r2SCAN+rVV10 gives the P21/c monoclinic phase of ZrO₂ with Be dopants at 3.12% of cation sites and charge-neutralizing O vacancies at 1.56% of sites (clamped to the polar phase's (111) plane at +2% biaxial strain, in its own lowest orientation, one quasi-random Zr31BeO63 cell) a mean Bader charge of O of -1.34 e.